formula, symmetry, case, theory, remark, dipole moment per step-edge period μ_step (positive for a work function decrease) [D]
NTi, Fm-3m, "close-packed B-type step (triangular microfacet) on the Ti-terminated (111) surface, unreconstructed, one layer high, from the vicinal (332) surface with terraces 13.8 Å wide, lowest-energy edge termination in PBEsol at midway chemical potentials, whose least coordinated atom is Ti with 3 neighbours, with 0.67 more N atoms per period than the crystal and its terraces would have", RPBE on rescaled PBEsol geometries, such dipoles came out smaller than the few measured ones, 0.417
Co, P63/mmc, "step running along [1-210] that results from misorientation towards (10-10) on the (10-11) surface, unreconstructed, terrace ending in a close pair of planes, one layer high, from the vicinal (20-21) surface with terraces 8.0 Å wide, second lowest-energy edge termination in PBEsol, whose least coordinated atom is Co with 6 neighbours", r²SCAN+rVV10 on rescaled PBEsol geometries, such dipoles came out smaller than the few measured ones, 0.206
Pt, Fm-3m, "open step edge parallel to [11-2] between (111) terraces, unreconstructed, one layer high, from the vicinal (132) surface with terraces 5.5 Å wide", RPBE on rescaled PBEsol geometries, such dipoles came out smaller than the few measured ones, 0.185
W, Im-3m, "step along [01-1] (that of faces tilted towards (111)) on the (211) surface, unreconstructed, one layer high, from the vicinal (533) surface with terraces 14.6 Å wide", r²SCAN+rVV10 on rescaled PBEsol geometries, "run without spin, though a magnetic state lies lower; rough, as it depends on the slab's thickness; such dipoles came out smaller than the few measured ones", 0.167